At the r²SCAN+rVV10 level, tetragonal barium nickel carbide (BaNiC2) (space group #119) shows a bulk elastic modulus of 64 GPa.
According to r2SCAN, tetragonal zirconium cobalt phosphide (ZrCo4P2) (space group #136) has a bulk elastic modulus of 202 GPa.
At the PBE level, tetragonal tantalum orthoborate (TaBO4) (space group #141) shows a bulk elastic modulus of 270 GPa.
At the r2SCAN level, UNi2P2 (space group I4/mmm) shows a bulk elastic modulus of 134 GPa.
At the PBE level, NaCl-type lanthanum monosulphide shows a bulk elastic modulus of 81 GPa. In the lab, LaS (Fm-3m) shows a bulk modulus of 83 GPa (fcc).
According to r2SCAN, hexagonal V2CN (space group #194) has a bulk elastic modulus of 289 GPa.
According to r2SCAN, monoclinic lanthanum yttrium zirconium silicide (La2YZr2Si4) (space group #7) has a bulk elastic modulus of 88 GPa.
According to PBE, cubic ruthenium hafnium silicide (Ru2HfSi) (space group #225) has a bulk elastic modulus of 228 GPa.
According to r2SCAN, hexagonal sodium beryllium arsenide (NaBeAs) (space group #194) has a bulk elastic modulus of 48 GPa.
At the PBE level, AgO (space group Pm-3m) shows a bulk elastic modulus of 115 GPa.
According to r²SCAN+rVV10, hexagonal cesium potassium arsenide (Cs2KAs) (space group #194) has a bulk elastic modulus of 14 GPa.
According to r²SCAN+rVV10, monoclinic sodium thallium silver oxide (Na3TlAg2O6) (space group #12) has a bulk elastic modulus of 78 GPa.
At the r2SCAN level, hexagonal chromium rhenium carbide (Cr3Re2C3) (space group #187) shows a bulk elastic modulus of 303 GPa.
At the r²SCAN+rVV10 level, RbAs (space group P212121) shows a bulk elastic modulus of 18 GPa.
At the r2SCAN level, orthorhombic intermetallic WNi2Os (space group #59) shows a bulk elastic modulus of 305 GPa.
At the r2SCAN level, orthorhombic chromium cobalt boride (Cr2CoB2) (space group #71) (non-spin-polarized) shows a bulk elastic modulus of 316 GPa.
According to r2SCAN, UCo (space group Pmma) has a bulk elastic modulus of 123 GPa.
At the r²SCAN+rVV10 level, hexagonal cesium lead arsenide (CsPbAs) (space group #186) shows a bulk elastic modulus of 25 GPa.
At the r2SCAN level, tetragonal magnesium beryllium sulfide (MgBe4S5) (space group #82) shows a bulk elastic modulus of 88 GPa.
At the r2SCAN level, MgTaO3(OH) (space group Pm) shows a bulk elastic modulus of 132 GPa.
According to r2SCAN, Ta2VWN6 (space group Pmm2) has a bulk elastic modulus of 331 GPa.
According to r2SCAN, tetragonal scandium cobalt silicide (ScCoSi) (space group #129) has a bulk elastic modulus of 127 GPa.
According to r²SCAN+rVV10, CsCl-type osmium monosilicide has a bulk elastic modulus of 325 GPa.
At the PBE level, rhombohedral niobium vanadium oxide (NbVO2) (space group #166) shows a bulk elastic modulus of 246 GPa.
According to PBE, orthorhombic intermetallic La2CoNiZn2 (space group #26) has a bulk elastic modulus of 70 GPa.
According to PBE, orthorhombic ordered Mg0.5Zn0.5O (space group #33) has a bulk elastic modulus of 121 GPa.
At the r²SCAN+rVV10 level, monoclinic La8C11N22I2 (space group #12) shows a bulk elastic modulus of 84 GPa.
According to r²SCAN+U, tetragonal radium hafnium tungsten oxide (Ra2HfWO6) (space group #139) has a bulk elastic modulus of 172 GPa.
At the PBE level, tetragonal barium copper oxide (BaCu2O2) (space group #141) shows a bulk elastic modulus of 67 GPa.
According to r2SCAN, orthorhombic intermetallic YIn (space group #63) has a bulk elastic modulus of 61 GPa.
According to r2SCAN, orthorhombic thorium copper zinc germanide (Th2Cu2ZnGe) (space group #31) has a bulk elastic modulus of 100 GPa.
According to r2SCAN, RbNi2AsP (space group P4/nmm) has a bulk elastic modulus of 43 GPa.